Computed values

We ran GGA-PBEsol on NaFeNb2O6 (space group No. 123) (at 2.5 gigapascals) and found that its net moment is 0.33 μB per atom.
When GdFe2Si2 (space group I4/mmm) is calculated with GGA-PBEsol, the net moment is 1.40 μB per atom.
We ran GGA-PBE on T′-Pr2CuO4 (space group No. 139) (+1.6% (001) biaxial strain) and found that its net moment is 0.50 μB per atom.
We ran r²SCAN on MnFe3Pd2Pt2 (space group No. 99) and found that its net moment is 1.87 μB per atom.
When Fe3NiB2 (space group Cmcm) (+2% biaxial strain in the (001) plane, other dimensions held) is calculated with LDA, the net moment is 1.10 μB per atom.
When CsVBr3 (space group No. 194) (+4.5% equibiaxial strain in (10-10), other strain components zero) is calculated with GGA-PBE (remark: not the ground state), the net moment is 0.60 μB per atom.
When TiCoAl2 (space group No. 166) is calculated with SCAN, the net moment is 0.50 μB per atom.
When CuCoOS (space group No. 8) is calculated with GGA-PBEsol, the net moment is 0.00 μB per atom.
When SrBi2Mn2O8 (space group No. 148) is calculated with PBE+U, the net moment is 0.00 μB per atom.
We ran LDA on PdCo5 (space group No. 187) (+1.2% (11-20) biaxial strain) and found that its net moment is 1.42 μB per atom.
We ran GGA-PBEsol on Cs2TlNiF6 (space group No. 225) and found that its net moment is 0.10 μB per atom.
When SbVTe4 (space group P-6m2) is calculated with LDA, the net moment is 0.14 μB per atom.
We ran HSE06 on a sheet of CrPSe4 and found that its net moment is 0.50 μB per atom.
We ran GGA-PBE on tetragonal rutile VO2 (+0.75% [001]/[110] shear strain) and found that its net moment is 0.33 μB per atom.
Measurements on Sc2Ir5CoB2 (P4/mbm) find a saturation moment per atom of 0.12 μB (approximate). We ran GGA-PBE on Sc2Ir5CoB2 (space group No. 127) and found that its net moment is 0.29 μB per atom.
We ran r²SCAN on Rb2Fe3SnF12 (space group R-3m) and found that its net moment is 0.22 μB per atom.